Task: estimate the GFN1-xTB (tight binding) result for Ti₄HfCN₄ in R3m (biaxial ε∥ = -0.75%, (0001) plane).
Answer: energy relative to the unstrained cell 1.347 meV/atom and mean in-plane stress, positive in tension -3.474 GPa

Q: What does GGA-PBE give for GeGa in I4̄m2?
A: The density of states within about 0.2 eV of the Fermi level is 0.472 states/eV per atom and the mean Fermi velocity is 10.78 10⁵ m/s.

Q: What does PET-OMat-S (machine-learned potential) give for CdNiO₂ in R3̄m?
A: The shear modulus (Hill average) is 64.47 GPa, the Young's modulus (Hill average) is 170.1 GPa, the elastic constant C11 is 248.4 GPa, the elastic constant C12 is 114.5 GPa, the elastic constant C13 is 106.9 GPa and the elastic constant C33 is 255.7 GPa.

Task: estimate the HSE result for ordered AlP₀.₅As₀.₅ in R3m (under 1.5 GPa pressure).
Answer: calculated band gap 2.1 eV